Calculations on the reaction Mo(CH2CHCH2)Cp(CO)2* → Mo(CH2CHCH)Cp(CO)2* + H* on Mo(110) precovered with 1.7 CH2CHCH2 per nm² (1.75 nm² surface supercell) with harmonic transition-state theory on RPBE//rev-vdW-DF2 (remark: may be too fast, as any rise to the separated fragments isn't counted) yield a log10 of the reaction probability per collision from the gas (300 °C, if the layer doesn't block it) of 0.0.